Computed values

| Formula | Symmetry | System | Theory | Electron effective mass m* [m_e] |
|---|---|---|---|---|
| Na2Zn2CSe | #99 | - | mBJ | 0.72 |
| Zn3As2O8 | #15 | constrained to the Zn3P2O8 lattice | PBE | 0.36 |
| ZrSSe | #156 | - | PBE+D3(BJ) | 0.51 |
| ordered In0.5Al0.5N | #156 | (0001) biaxial strain, ε_∥ = +1.5%, ε_⊥ = 0 | revPBE | 0.13 |